Simulation summary

Q: What does HSE06 give for tetragonal CuGaSe2(110) deposited on tetragonal InGaP2(112) [zincblende (110)], coincidence cell 2 (remark: not checked against measurements)?
A: The VBM of the film relative to the substrate is 0.14 eV and the CBM of the film relative to the substrate is -0.28 eV.

Task: estimate the r2SCAN+rVV10 with HSE06 band edges result for a SnS2/HfNBr heterobilayer (remark: this method failed a lab check: barrier for holes).
Answer: VBM of the bottom layer relative to the top layer 0.394 eV

Task: estimate the r2SCAN+rVV10 with HSE06 band edges result for P63/mmc Ti2AlN(0001) on P63mc CdS(10-10) (remark: this method failed a lab check: a barrier's change between two metals on one substrate).
Answer: electron barrier height 0.22 eV and hole barrier height 1.97 eV

Q: What does r2SCAN+rVV10 give for Pnma PdSi(101) on P-4m2 InGaAs2(112) [zincblende (110)]?
A: The shortest interatomic distance across the interface is 2.44 angstrom and the interface dipole barrier is 0.26 eV.